Computed values

[r2SCAN+rVV10] a shorted capacitor of polar (Pca21) Hf0.5Zr0.5O2 (111) between Ru(0001) electrodes, 6 cation planes thick, ordered alloy, hcp Ru strained to fit the film, abrupt single-domain model, polarization counted from cubic fluorite, with 1 O removed for each outermost cation at its top interface, polarized away from the top interface, at the interface that the polarization points away from (remark: not checked against measurements): area-normalised count of contacts from film oxygen to electrode ruthenium = 2.2 per nm², closest O(film)···Ru(electrode) contact = 2.22 Å, mean interfacial bond length between film O and electrode Ru = 2.22 Å, area-normalised count of contacts from film hafnium to electrode ruthenium = 17.7 per nm², closest Hf(film)···Ru(electrode) contact = 2.57 Å, mean interfacial bond length between film Hf and electrode Ru = 3.08 Å